Calculated properties

LiSrAlF6 (LiSAF) (P21/c, no. 14) by r²SCAN => E(VB) − E(VB−1) 0.00 eV
ordered PbTe0.25Se0.75 (Cmmm, no. 65) by r²SCAN+rVV10 => E(VB) − E(VB−1) 0.03 eV
In2(TeO3)3 (Pnma, no. 62) by r²SCAN => E(VB) − E(VB−1) 0.00 eV
FeAsS (iron arsenic sulfide) (P21/c, no. 14) by r²SCAN => E(VB) − E(VB−1) 0.00 eV
C22H20B2F8N4 (P-1) by r²SCAN+rVV10 => E(VB) − E(VB−1) 0.22 eV
cubic cesium silver antimony chloride by r²SCAN+rVV10 => E(VB) − E(VB−1) 1.18 eV
ordered Ba1.5Ca0.5PbO3 (P-3m1, no. 164) by r²SCAN => E(VB) − E(VB−1) 0.17 eV
YCo3O6 (C2/m) by r²SCAN+U => E(VB) − E(VB−1) 0.13 eV
Cs2RbHgH5 (cesium rubidium mercury hydride) (I4/mcm, no. 140) by r²SCAN => E(VB) − E(VB−1) 0.73 eV
KAsTeO6 (P312, no. 149) by r²SCAN => E(VB) − E(VB−1) 0.01 eV
Wadsley–Roth Nb9O21(PO4) (I-4, no. 82) by r²SCAN => E(VB) − E(VB−1) 0.00 eV
Li3In(BO3)2 (P21/c, no. 14) by r²SCAN => E(VB) − E(VB−1) 0.00 eV
TeOF2 (Pnna, no. 52) by r²SCAN+rVV10 => E(VB) − E(VB−1) 0.29 eV
SrLa2TiN4 (strontium lanthanum titanium nitride) (Cmcm, no. 63) by r²SCAN => E(VB) − E(VB−1) 0.00 eV
Na5NbS4Cl2 (Amm2, no. 38) by r²SCAN+rVV10 => E(VB) − E(VB−1) 0.22 eV
BaPdO2 (barium palladium oxide) (Cmcm, no. 63) by r²SCAN => E(VB) − E(VB−1) 0.01 eV
C12H10BiI3N2 (P-1, no. 2) by r²SCAN+rVV10 => E(VB) − E(VB−1) 0.02 eV
Rb2TiBr5Cl (I4mm, no. 107) by r²SCAN+rVV10 => E(VB) − E(VB−1) 0.00 eV
Ba3Sn2S7 (barium tin sulfide) (P21/c, no. 14) by r²SCAN+rVV10 => E(VB) − E(VB−1) 0.00 eV
RbScAs2O7 (P21/c, no. 14) by r²SCAN => E(VB) − E(VB−1) 0.00 eV
Cs4B9Se9 (P-1, no. 2) by r²SCAN+rVV10 => E(VB) − E(VB−1) 0.09 eV
FeBeSi (I4mm) by r²SCAN => E(VB) − E(VB−1) 1.27 eV
AcCdSbO (P4/nmm, no. 129) by r²SCAN => E(VB) − E(VB−1) 0.00 eV
RbKUO4 (rubidium potassium uranium oxide) (I4mm, no. 107) by r²SCAN => E(VB) − E(VB−1) 0.22 eV